First-principles data

* Ge3TeSe2 [P21/m]: r2SCAN+rVV10 occupied Te 5p band centre relative to the VBM -3.14 eV, selenium 4p occupation number per atom 4.3, occupied Se 4p band centre relative to the VBM -3.45 eV
* monoclinic RbTl$_{2}$MoCl$_{8}$ [P2/m, #10]: r2SCAN+U+rVV10 occupied Mo 4d band centre relative to the VBM -3.24 eV, chlorine 3p occupation number per atom 5.4, occupied Cl 3p band centre relative to the VBM -2.72 eV
* monoclinic Ga$_{2}$Te$_{2}$S [Cc, #9]: r2SCAN+rVV10 occupied Te 5p band centre relative to the VBM -2.39 eV, sulfur 3p occupation number per atom 4.5, occupied S 3p band centre relative to the VBM -3.85 eV
* triclinic La$_{5}$C$_{2}$Cl$_{9}$ [P$\bar{1}$, #2]: DFT (r2SCAN) occupied Cl 3p band centre relative to the VBM -4.46 eV
* orthorhombic Cs$_{2}$NaPbBr$_{5}$ [Cmc2$_{1}$, #36]: r2SCAN+rVV10 occupied Br 4p band centre relative to the VBM -0.99 eV
* rhombohedral Li$_{3}$TeSe$_{3}$Cl [R3m, #160]: r2SCAN+rVV10 occupied Cl 3p band centre relative to the VBM -2.47 eV
* monoclinic CsIn$_{5}$Br$_{6}$ [C2/m, #12]: r2SCAN+rVV10 occupied Br 4p band centre relative to the VBM -3.04 eV
* TlTcH2Cl8 [C2/m]: r2SCAN+rVV10 occupied H 1s band centre relative to the VBM -6.49 eV, chlorine 3p occupation number per atom 5.3, occupied Cl 3p band centre relative to the VBM -3.17 eV
* orthorhombic EuICl [Pnma, #62]: r2SCAN+rVV10 occupied Cl 3p band centre relative to the VBM -5.15 eV
* trigonal NaLi$_{2}$LaAs$_{2}$ [P$\bar{3}$m1, #164]: DFT (r2SCAN) occupied As 4p band centre relative to the VBM -1.69 eV
* Rb3Sr2PaSe6 [C2/m]: r2SCAN+rVV10 occupied Se 4p band centre relative to the VBM -1.01 eV
* rhombohedral ordered Rb$_{0.5}$Na$_{0.5}$GaCl$_{4}$ [R$\bar{3}$, #148]: r2SCAN+rVV10 occupied Cl 3p band centre relative to the VBM -1.14 eV
* monoclinic BaGeS$_{2}$ [P2$_{1}$/c, #14]: r2SCAN+rVV10 occupied S 3p band centre relative to the VBM -2.24 eV
* rhombohedral Tl$_{2}$AtBr [R$\bar{3}$m, #166]: r2SCAN+rVV10 occupied Br 4p band centre relative to the VBM -2.29 eV
* monoclinic CaYAgTe$_{3}$ [P2$_{1}$/m, #11]: r2SCAN+rVV10 occupied Te 5p band centre relative to the VBM -2.35 eV
* rhombohedral RbTlPb$_{2}$I$_{6}$ [R3, #146]: r2SCAN+rVV10 occupied Pb 6s band centre relative to the VBM -7.18 eV, lead 6p occupation number per atom 1.6, iodine 5p occupation number per atom 5.4, occupied I 5p band centre relative to the VBM -1.58 eV